Computed values

Q: What does DD-RSH-CAM give for Te on the P site in zinc-blende AlP (remark: a further charge may be stable; this method missed its lab check)?
A: The most positive thermodynamically stable charge state is 1 e and the lowest thermodynamically stable charge state is 0.00 e.

Task: estimate the r²SCAN with HSE06 band edges result for Pd at an interstitial site in cubic CaF2 (remark: a lower state may be missing; a further charge may be stable; the carriers may be the host's own; a charge may not be stable).
Answer: most positive thermodynamically stable charge state 3 e

Q: What does HSE06 hybrid DFT give for W at an interstitial site in ordered Ga0.5Al0.5Sb in P-4m2 (chemically ordered alloy) (remark: a lower state may be missing; a charge may not be stable; this method missed its lab check)?
A: The most positive thermodynamically stable charge state is 2 e.

Task: estimate the r²SCAN with HSE06 band edges result for Br on the O site in orthorhombic PbZrO3 (site 4f (2 Zr neighbours, ⟨d⟩ = 2.05 Å)) (remark: a lower state may be missing; a further charge may be stable; this method missed its lab check).
Answer: most positive thermodynamically stable charge state 1 e and lowest thermodynamically stable charge state -1 e

Q: What does HSE06 hybrid DFT give for P at an interstitial site in ordered GeSe0.75S0.25 in P-1 (chemically ordered alloy) (remark: a lower state may be missing; a charge may not be stable; a further charge may be stable; this method missed its lab check)?
A: The most positive thermodynamically stable charge state is 3 e.

Task: estimate the DD-RSH-CAM result for Rh on the B site in cubic BN.
Answer: most positive thermodynamically stable charge state 2 e and lowest thermodynamically stable charge state -2 e

Q: What does r²SCAN with HSE06 band edges give for Cu on Al's site in Al8SbAs7 in F-43m (an ordered alloy, on the 16e site with 3 As + 1 Sb neighbours at a mean 2.49 Å) (remark: a further charge may be stable; this method missed its lab check)?
A: The most positive thermodynamically stable charge state is 0.00 e and the lowest thermodynamically stable charge state is -2 e.

Task: estimate the DD-RSH-CAM result for K on the Zn site in ordered Mg0.5Zn0.5Se in P-4m2 (chemically ordered alloy) (remark: a lower state may be missing; a further charge may be stable; this method missed its lab check).
Answer: most positive thermodynamically stable charge state 2 e and lowest thermodynamically stable charge state -1 e

Task: estimate the DD-RSH-CAM result for Ni on the Sc site in cubic Sc2O3 (8a site, CN = 6 (O), d_avg = 2.12 Å) (remark: the carriers may be the host's own; a charge may not be stable; a further charge may be stable; this method missed its lab check).
Answer: most positive thermodynamically stable charge state 2 e

Task: estimate the DD-RSH-CAM result for K on As's site in monoclinic As2Se3 in P21/c (on the 4e site with 3 Se neighbours at a mean 2.42 Å) (remark: a further charge may be stable).
Answer: most positive thermodynamically stable charge state 0.00 e and lowest thermodynamically stable charge state -2 e

Task: estimate the r²SCAN+rVV10 with HSE06 band edges result for Ni at an interstitial site in antimonselite (Sb2Se3) (remark: a lower state may be missing; a further charge may be stable; a charge may not be stable).
Answer: most positive thermodynamically stable charge state 2 e

Task: estimate the r²SCAN with HSE06 band edges result for Ar at an interstitial site in MgAl2O4 spinel (remark: a lower state may be missing; the carriers may be the host's own; a further charge may be stable).
Answer: most positive thermodynamically stable charge state 2 e and lowest thermodynamically stable charge state 0.00 e

Task: estimate the HSE06 hybrid DFT result for W on the Zn site in ordered ZnSe0.25S0.75 in P-43m (chemically ordered alloy).
Answer: most positive thermodynamically stable charge state 2 e

Task: estimate the r²SCAN with HSE06 band edges result for K on the Dy site in Dy2 O3 in Ia-3 (8a site, CN = 6 (O), d_avg = 2.28 Å) (remark: a further charge may be stable).
Answer: most positive thermodynamically stable charge state 0.00 e and lowest thermodynamically stable charge state -2 e

Task: estimate the DD-RSH-CAM result for Pt on Pb's site in galena (PbS) in Fm-3m (remark: this method missed its lab check).
Answer: most positive thermodynamically stable charge state 0.00 e and lowest thermodynamically stable charge state -2 e

Q: What does r²SCAN with HSE06 band edges give for Ni on Al's site in Ga3AlP4 in P-43m (an ordered alloy) (remark: this method missed its lab check)?
A: The most positive thermodynamically stable charge state is 0.00 e and the lowest thermodynamically stable charge state is -2 e.

Q: What does DD-RSH-CAM give for K at an interstitial site in ζ-Nb2O5 (remark: a lower state may be missing; a further charge may be stable; this method missed its lab check)?
A: The most positive thermodynamically stable charge state is 1 e and the lowest thermodynamically stable charge state is 0.00 e.

Q: What does r²SCAN+rVV10 with HSE06 band edges give for Pt on Mo's site in 2H-MoTe2 in P63/mmc (remark: a charge may not be stable)?
A: The most positive thermodynamically stable charge state is 2 e and the lowest thermodynamically stable charge state is -2 e.

Task: estimate the r²SCAN with HSE06 band edges result for Ni on the Ga site in luzonite Ga0.75Al0.25As (chemically ordered alloy) (remark: this method missed its lab check).
Answer: most positive thermodynamically stable charge state 0.00 e

Task: estimate the DD-RSH-CAM result for Au at an interstitial site in ordered Sc0.125Al0.875N in Cm (chemically ordered alloy) (remark: a lower state may be missing; a charge may not be stable; the carriers may be the host's own; a further charge may be stable; this method missed its lab check).
Answer: most positive thermodynamically stable charge state 4 e

Task: estimate the r²SCAN with HSE06 band edges result for Pd on the Pb site in O6 Pb2 Ti1 Zr1 in R3m (3a site, CN = 9 (O), d_avg = 2.77 Å) (remark: a lower state may be missing; a further charge may be stable).
Answer: most positive thermodynamically stable charge state 1 e and lowest thermodynamically stable charge state -2 e

Task: estimate the r²SCAN+rVV10 with HSE06 band edges result for Pb on the Cd site in wurtzite CdS (remark: a further charge may be stable).
Answer: most positive thermodynamically stable charge state 2 e and lowest thermodynamically stable charge state 0.00 e

Q: What does HSE06 hybrid DFT give for Na on the Sb site in stibnite Sb2S3 (Wyckoff 4c, CN = 6 (S), d_avg = 2.84 Å)?
A: The most positive thermodynamically stable charge state is 2 e.

Q: What does DD-RSH-CAM give for Rh on the Ge site in ordered GeSe0.25S0.75 in P-1 (ordered alloy, 2i site coordinated by 2 S and 1 Se, mean distance 2.48 Å) (remark: a lower state may be missing; a further charge may be stable)?
A: The most positive thermodynamically stable charge state is 1 e.

Q: What does DD-RSH-CAM give for I on the Te site in rhombohedral Bi2Te3 in R-3m (3a site, CN = 6 (Bi), d_avg = 3.27 Å) (remark: a further charge may be stable; this method missed its lab check)?
A: The most positive thermodynamically stable charge state is 1 e and the lowest thermodynamically stable charge state is 0.00 e.

Task: estimate the r²SCAN with HSE06 band edges result for P at an interstitial site in C1 N4 Si2 in Aea2 (remark: a lower state may be missing; a further charge may be stable).
Answer: most positive thermodynamically stable charge state 3 e

Task: estimate the HSE06 hybrid DFT result for C at an interstitial site in γ-InSe (remark: a lower state may be missing; a charge may not be stable; this method missed its lab check).
Answer: most positive thermodynamically stable charge state 1 e

Q: What does HSE06 hybrid DFT give for Ba on the Mo site in 2H-MoSe2 in P63/mmc (remark: a charge may not be stable; a further charge may be stable)?
A: The most positive thermodynamically stable charge state is 1 e and the lowest thermodynamically stable charge state is -2 e.

Q: What does HSE06 hybrid DFT give for S on the O site in C-type La2O3 (remark: a further charge may be stable)?
A: The most positive thermodynamically stable charge state is 6 e and the lowest thermodynamically stable charge state is -1 e.

Q: What does r²SCAN with HSE06 band edges give for Ga on the Zn site in ordered Mg0.5Zn0.5O in Pmc21 (chemically ordered alloy) (remark: this method missed its lab check)?
A: The most positive thermodynamically stable charge state is 1 e and the lowest thermodynamically stable charge state is 0.00 e.

Task: estimate the HSE06 hybrid DFT result for Co on the Ga site in ordered Ga0.25Al0.75P in P-43m (chemically ordered alloy) (remark: a charge may not be stable; this method missed its lab check).
Answer: most positive thermodynamically stable charge state 1 e

Task: estimate the HSE06 hybrid DFT result for Pt_P in single-layer phosphorene without substrate.
Answer: maximum stable defect charge q_max 0.00 e and minimum stable charge state -1 e